Calculations on K2LiGaF6 (Fm-3m, No. 225) (carriers: electrons) with PBEsol, with HSE06's band energies yield an electron mobility along the highest-mobility axis (full matrix elements) of 20 cm²/(V s), a weighted electron mobility μ(m*_DOS/me)^(3/2) of 10 cm²/(V s), an electron transport relaxation time τe of 7 fs, an acoustic-mode share of the resistance to electron transport, to the nearest 5 percent of 0.0 % and an n-type density-of-states effective mass from HSE06 bands of 0.64 m₀.